DFT results

When tetragonal LaAcNiO4 [No. 107] is calculated with r2SCAN linear response, mean field, the T_N^MFA (linear response) is 550 K.
When tetragonal Li3CrH2O2 [No. 139] (transition: Néel) is calculated with PBE+U linear response, mean field, the T_N^MFA (linear response) is 488 K.